Simulation summary

1. Ta4NbRu (Cmmm, no. 65): r²SCAN Fermi-level DOS including spin-orbit effects 0.69 per eV per atom, SOC-corrected cohesive energy 7.33 eV/atom
2. Sr4AlIrO8 (P21/c): r²SCAN Fermi-level DOS including spin-orbit effects 0.14 per eV per atom
3. Au6ZnSb (C2/m, no. 12): r²SCAN Fermi-level DOS including spin-orbit effects 0.30 per eV per atom
4. Ba2SrTe2 (P4/mbm): r2SCAN+rVV10 Fermi-level DOS including spin-orbit effects 0.19 per eV per atom
5. MnPdPt2 (P4/mmm, no. 123): r²SCAN Fermi-level DOS including spin-orbit effects 0.64 per eV per atom
6. YZrIr2Ga4 (Amm2, no. 38): r²SCAN Fermi-level DOS including spin-orbit effects 0.57 per eV per atom
7. ZrV2Te6 (C2/m, no. 12): r2SCAN+rVV10 Fermi-level DOS including spin-orbit effects 0.52 per eV per atom
8. CaY3Pt2 (Pmc21, no. 26): r²SCAN Fermi-level DOS including spin-orbit effects 1.06 per eV per atom, SOC-corrected cohesive energy 5.04 eV/atom
9. YTaIr (Imma, no. 74): r²SCAN Fermi-level DOS including spin-orbit effects 0.68 per eV per atom, SOC-corrected cohesive energy 6.63 eV/atom
10. MgPt2Al2 (Pmmn, no. 59): r²SCAN Fermi-level DOS including spin-orbit effects 0.40 per eV per atom, SOC-corrected cohesive energy 4.75 eV/atom
11. CeCoSnH2 (P63/mmc): r²SCAN Fermi-level DOS including spin-orbit effects 0.74 per eV per atom
12. AgSn2 (I4/mcm, no. 140): r²SCAN Fermi-level DOS including spin-orbit effects 0.39 per eV per atom
13. SnAs3 (Pmm2): r²SCAN Fermi-level DOS including spin-orbit effects 0.33 per eV per atom
14. Fr3Co2Cl8 (R-3m, no. 166): r2SCAN+U+rVV10 Fermi-level DOS including spin-orbit effects 0.67 per eV per atom
15. LaPdAuGe2 (P4/nmm, no. 129): r²SCAN Fermi-level DOS including spin-orbit effects 0.37 per eV per atom
16. Ta6WFe (I4/mmm): r²SCAN Fermi-level DOS including spin-orbit effects 0.73 per eV per atom, SOC-corrected cohesive energy 7.18 eV/atom
17. Y4Ta2Sn3C3 (C2/c, no. 15): r²SCAN Fermi-level DOS including spin-orbit effects 0.34 per eV per atom
18. Ni15Zn4Sn (P4/mmm): r²SCAN Fermi-level DOS including spin-orbit effects 0.66 per eV per atom
19. TiPt4Zn2Ga (P4/mmm): r²SCAN Fermi-level DOS including spin-orbit effects 0.33 per eV per atom
20. Ca2Pt2Ag (Immm, no. 71): r²SCAN Fermi-level DOS including spin-orbit effects 0.30 per eV per atom
21. Sc2Pt2Ga3Si (Cm, no. 8): r²SCAN Fermi-level DOS including spin-orbit effects 0.25 per eV per atom
22. CaIrGa3 (I4mm, no. 107): r²SCAN Fermi-level DOS including spin-orbit effects 0.46 per eV per atom
23. TaNb6W (P4/mmm): r²SCAN Fermi-level DOS including spin-orbit effects 1.21 per eV per atom, SOC-corrected cohesive energy 6.66 eV/atom
24. Ca4Ga2Sn5 (P2/m, no. 10): r²SCAN Fermi-level DOS including spin-orbit effects 0.39 per eV per atom
25. FeIrAl2 (I4/mmm, no. 139): r²SCAN Fermi-level DOS including spin-orbit effects 0.27 per eV per atom, SOC-corrected cohesive energy 5.15 eV/atom
26. SrCa4Pt2 (P21/m, no. 11): r²SCAN Fermi-level DOS including spin-orbit effects 0.43 per eV per atom
27. Ba5AlAt5 (C2/m, no. 12): r2SCAN+rVV10 Fermi-level DOS including spin-orbit effects 0.19 per eV per atom
28. Pa2ZnAl3 (P63/mmc, no. 194): r²SCAN Fermi-level DOS including spin-orbit effects 0.94 per eV per atom
29. Ni3Au2Al2 (R-3m, no. 166): r²SCAN Fermi-level DOS including spin-orbit effects 0.50 per eV per atom
30. MnTaS4 (P2/m, no. 10): r2SCAN+rVV10 Fermi-level DOS including spin-orbit effects 0.29 per eV per atom, SOC-corrected cohesive energy 4.91 eV/atom
31. Y6CP2Te3 (C2/m, no. 12): r²SCAN Fermi-level DOS including spin-orbit effects 0.33 per eV per atom
32. Zr3CoNiPtAl3 (P-6, no. 174): r²SCAN Fermi-level DOS including spin-orbit effects 0.44 per eV per atom, SOC-corrected cohesive energy 5.45 eV/atom